Q: What does r²SCAN give for the Ir₃Ti/Al₂O₃ interface (remark: a learned potential made the glass)?
A: The work function of the separated electrode is 4.296 eV and the ideal work of separation with unrelaxed surfaces is 1.937 J/m2.